Simulation summary

Task: estimate the HSE06 result for Ca2YPtO6 (P21/c).
Answer: theoretical band gap 0.7 eV

Task: estimate the HSE06 result for Ba2NpSe2S2 (I4/mmm).
Answer: theoretical band gap 2.3 eV

Q: What does r2SCAN give for RuAsP (Pmn21)?
A: The theoretical band gap is 0.5 eV.
As measured, RuAsP (phase not stated) has a band gap of 0.8 eV.

Q: What does r2SCAN give for Ca2Pd3Ga4 (Cmce)?
A: The theoretical band gap is 0.0 eV.

Q: What does HSE06 give for Fe2Ga9 (P21/c)?
A: The theoretical band gap is 0.0 eV.

Task: estimate the r2SCAN result for Sr5AgZn4 (P4/mmm).
Answer: theoretical band gap 0.0 eV

Q: What does HSE06 give for Au2GeV2Se4 (P21/c)?
A: The theoretical band gap is 0.0 eV.

Q: What does HSE06 give for BaC2O4·2H2O (P21/c)?
A: The theoretical band gap is 5.1 eV.

Q: What does HSE06 give for VRu2Ir (Imm2)?
A: The theoretical band gap is 0.0 eV.

Task: estimate the r2SCAN+U+rVV10 result for CsTlMoCl6 (P312).
Answer: theoretical band gap 0.8 eV

Q: What does HSE06 give for K7O2Cl3 (I4/mmm)?
A: The theoretical band gap is 2.2 eV.

Task: estimate the HSE06 result for K2CdBiH (P21/m).
Answer: theoretical band gap 1.1 eV

Q: What does r2SCAN give for Y2MgAl (Fm-3m)?
A: The theoretical band gap is 0.0 eV.

Task: estimate the HSE06 result for MgMnV2O6 (Cm).
Answer: theoretical band gap 3.5 eV

Q: What does HSE06 give for BaLaCoO4 (P212121)?
A: The theoretical band gap is 3.2 eV.

Q: What does HSE06 give for caesium chromium triiodide (Pbcn)?
A: The theoretical band gap is 2.3 eV.

Q: What does HSE06 give for Li2TlAgCl6 (R3)?
A: The theoretical band gap is 2.3 eV.

Q: What does r2SCAN give for K2SbF5 (P21/c)?
A: The theoretical band gap is 5.2 eV.

Q: What does r2SCAN give for CoIr2 (C2/m)?
A: The theoretical band gap is 0.0 eV.

Task: estimate the HSE06 result for SrLaTi2O6 (I-42m).
Answer: theoretical band gap 0.0 eV

Task: estimate the HSE06 result for C3H7KN8O4 (P-1).
Answer: theoretical band gap 4.3 eV

Task: estimate the HSE06 result for C13H15IO4 (P1).
Answer: theoretical band gap 4.8 eV

Q: What does HSE06 give for PdRu2O6 (P321)?
A: The theoretical band gap is 0.7 eV.

Q: What does r2SCAN give for YCo2In (Pmma)?
A: The theoretical band gap is 0.0 eV.